With r2SCAN, we obtain for Pb2SiS4 in P21/c an avg. Bader vol. (Pb) of 26.0 Å3, an avg. Bader vol. (Si) of 5.5 Å3 and an avg. Bader vol. (S) of 30.9 Å3.
Calculations on monoclinic SbSc4Si in P2_1/m, no. 11 with r2SCAN yield an avg. Bader vol. (Sc) of 14.3 Å3, an avg. Bader vol. (Si) of 31.9 Å3 and an avg. Bader vol. (Sb) of 39.1 Å3.
With r2SCAN+rVV10, we obtain for monoclinic C21H17AsO in P2_1, no. 4 an avg. Bader vol. (C) of 11.3 Å3, an avg. Bader vol. (H) of 6.6 Å3, an avg. Bader vol. (As) of 23.8 Å3 and an avg. Bader vol. (O) of 14.5 Å3.
Calculations on cubic NiS4Zr2 in Fd-3m, no. 227 with r2SCAN yield an avg. Bader vol. (Ni) of 13.4 Å3, an avg. Bader vol. (Zr) of 12.8 Å3 and an avg. Bader vol. (S) of 24.3 Å3.
With r2SCAN+rVV10, we obtain for triclinic C6H12N2O2S in P-1, no. 2 an avg. Bader vol. (C) of 7.2 Å3, an avg. Bader vol. (H) of 5.1 Å3, an avg. Bader vol. (O) of 15.4 Å3, an avg. Bader vol. (N) of 12.3 Å3 and an avg. Bader vol. (S) of 30.4 Å3.
With r2SCAN+rVV10, we obtain for orthorhombic CoFr2Se2 in Ibam, no. 72 an avg. Bader vol. (Fr) of 43.7 Å3, an avg. Bader vol. (Co) of 13.8 Å3 and an avg. Bader vol. (Se) of 38.6 Å3.
With r2SCAN, we obtain for monoclinic AlMo2V2 in C2/m, no. 12 an avg. Bader vol. (V) of 12.3 Å3, an avg. Bader vol. (Mo) of 17.5 Å3 and an avg. Bader vol. (Al) of 13.4 Å3.
With r2SCAN+rVV10, we obtain for C8H6Cl2LiN2O5 in P-1 an avg. Bader vol. (Li) of 3.1 Å3, an avg. Bader vol. (C) of 8.1 Å3, an avg. Bader vol. (O) of 18.9 Å3, an avg. Bader vol. (N) of 20.8 Å3, an avg. Bader vol. (H) of 2.0 Å3 and an avg. Bader vol. (Cl) of 28.0 Å3.
With r2SCAN, we obtain for orthorhombic IrTi2Zn2 in Cmmm, no. 65 an avg. Bader vol. (Ti) of 10.5 Å3, an avg. Bader vol. (Ir) of 22.4 Å3 and an avg. Bader vol. (Zn) of 15.5 Å3.
With r2SCAN, we obtain for cubic Ba2CuPdZn6 in Fm-3m, no. 225 an avg. Bader vol. (Ba) of 28.1 Å3, an avg. Bader vol. (Pd) of 23.0 Å3, an avg. Bader vol. (Cu) of 16.8 Å3 and an avg. Bader vol. (Zn) of 21.6 Å3.
Calculations on monoclinic Al3Ni2Y2 in C2/m, no. 12 with r2SCAN yield an avg. Bader vol. (Y) of 16.4 Å3, an avg. Bader vol. (Ni) of 25.2 Å3 and an avg. Bader vol. (Al) of 14.1 Å3.
Calculations on YAuZn in P-62m with r2SCAN yield an avg. Bader vol. (Y) of 15.5 Å3, an avg. Bader vol. (Au) of 28.3 Å3 and an avg. Bader vol. (Zn) of 17.9 Å3.
Calculations on Mn3As in I4mm with r2SCAN yield an avg. Bader vol. (Mn) of 12.5 Å3 and an avg. Bader vol. (As) of 19.5 Å3.
Calculations on triclinic Br10Ce6Ru in P-1, no. 2 with r2SCAN+U yield an avg. Bader vol. (Ce) of 23.5 Å3, an avg. Bader vol. (Ru) of 34.6 Å3 and an avg. Bader vol. (Br) of 41.8 Å3.
Calculations on Sr2Pd2Cu15 in R-3m with r2SCAN yield an avg. Bader vol. (Sr) of 16.9 Å3, an avg. Bader vol. (Pd) of 16.6 Å3 and an avg. Bader vol. (Cu) of 13.7 Å3.
With r2SCAN, we obtain for monoclinic GePd2Sn in P2_1/m, no. 11 an avg. Bader vol. (Pd) of 18.2 Å3, an avg. Bader vol. (Sn) of 19.2 Å3 and an avg. Bader vol. (Ge) of 15.8 Å3.